Simulation summary

ordered In<sub>0.5</sub>Al<sub>0.5</sub>P (space group Pmc2<sub>1</sub>), (010) facet
functional: r2SCAN+rVV10
valence band maximum below the vacuum level: 5.6 eV